Simulation summary

r2SCAN on HSE06 geometries predicts that Bi on Si's site next to Te on Si's site in diamond cubic Si (Fd-3m) (charge 0, spin 1/2, about C3v symmetry, nucleus: Si with 4 Si at 2.36 Å, 4.48 Å from the atom with the most spin, mean of 3 alike, the higher in isotropic coupling's size of 2 such) (remark: probably depends on the cell's size; the isotropic part lacks core polarization) has a ²⁹Si a_iso of -20.9 MHz and a ²⁹Si anisotropic hyperfine parameter b (with A∥ = a + 2b) of 0.17 MHz.
r2SCAN on HSE06 geometries gives the Al_Si-Ge_Si associate in 4H-silicon carbide (4H polytype, charge 0, spin 1/2, on the hexagonal site of Si and the hexagonal site of Si, about C1 symmetry, nucleus: Si with 4 C at 1.87 to 1.90 Å, 1.87 Å from the atom with the most spin) (remark: probably depends on the cell's size; rough, as it's sensitive to the k-mesh; the isotropic part lacks core polarization) a ²⁹Si a_iso of 12.9 MHz and a ²⁹Si anisotropic hyperfine parameter b (with A∥ = a + 2b) of -2.05 MHz.